{"formula": "Fr2TeCl6", "sg": "Fm-3m", "case": "+2.4% biaxial strain in the (110) plane", "xc": "DFT (r2SCAN)", "optical transition energy (median) [eV]": 7.228, "strain energy [meV/atom]": 1.867, "mean in-plane normal stress in the tension-positive convention [GPa]": 0.484}
{"formula": "CaSbO3", "sg": "R-3", "case": "+3% shear strain between [11-20] and [0001]", "xc": "DFT-PBEsol", "optical transition energy (median) [eV]": 5.677, "strain energy [meV/atom]": 2.130, "τ_shear [GPa]": 1.659}
{"formula": "epsilon-bismuth oxide", "case": "-1% axial strain in the [100] direction", "xc": "DFT-PBEsol", "optical transition energy (median) [eV]": 5.653, "strain energy [meV/atom]": 0.202, "uniaxial stress σ (positive in tension) [GPa]": -0.227}
{"formula": "orthorhombic Hf2PbSrO6", "sg": "Imm2", "case": "+0.75% (100) biaxial strain", "xc": "DFT-PBEsol", "optical transition energy (median) [eV]": 6.719, "strain energy [meV/atom]": 1.433, "mean in-plane normal stress in the tension-positive convention [GPa]": 2.480}
{"formula": "orthorhombic Cd2BeTe3", "sg": "Cmc21", "xc": "DFT-PBEsol", "optical transition energy (median) [eV]": 4.204}
{"formula": "tetragonal strontium orthogermanate (Sr2GeO4)", "sg": "I4/mmm", "xc": "DFT (LDA)", "optical transition energy (median) [eV]": 9.074}
{"formula": "lithium niobate-type zinc metagermanate", "case": "-1.6% (11-20) biaxial strain", "xc": "DFT (r2SCAN)", "optical transition energy (median) [eV]": 10.64, "strain energy [meV/atom]": 6.784, "mean in-plane normal stress in the tension-positive convention [GPa]": -6.936}
{"formula": "rhombohedral antimony trisulfide (Sb2S3)", "sg": "R-3c", "xc": "r2SCAN-L", "optical transition energy (median) [eV]": 3.620}
{"formula": "orthorhombic BeHg3S2Se2", "sg": "Cmm2", "xc": "TM", "optical transition energy (median) [eV]": 3.655}
{"formula": "anatase titanium dioxide", "sg": "I41/amd", "case": "-0.5% axial strain in the [100] direction", "xc": "DFT-PBEsol", "optical transition energy (median) [eV]": 5.386, "strain energy [meV/atom]": 0.232, "uniaxial stress σ (positive in tension) [GPa]": -1.191}
{"formula": "monoclinic bismuth selenochloride (BiSeCl)", "sg": "P21/m", "xc": "r2SCAN+D3(BJ)", "optical transition energy (median) [eV]": 4.550}
{"formula": "trigonal PbHgS", "sg": "P3m1", "case": "in the HgGeS lattice", "xc": "r2SCAN+rVV10", "optical transition energy (median) [eV]": 2.552}
{"formula": "B8 barium oxide", "case": "ε_biax = -2.4% in the (11-20) plane, all other strains zero", "xc": "DFT (LDA)", "optical transition energy (median) [eV]": 7.375, "strain energy [meV/atom]": 14.65, "mean in-plane normal stress in the tension-positive convention [GPa]": -5.250}
{"formula": "monoclinic Y2Ba2O5", "sg": "C2/m", "xc": "DFT-PBEsol", "optical transition energy (median) [eV]": 8.211}
{"formula": "trigonal HfZr2S2Se4", "sg": "P3m1", "case": "+1.5% (0001) biaxial strain", "xc": "HSE06+BSE", "optical transition energy (median) [eV]": 3.456}
{"formula": "tetragonal ZnCd4S5", "sg": "I-4m2", "case": "ε_biax = -2.4% in the (001) plane, all other strains zero", "xc": "DFT-PBEsol", "optical transition energy (median) [eV]": 5.830, "strain energy [meV/atom]": 13.25, "mean in-plane normal stress in the tension-positive convention [GPa]": -3.607}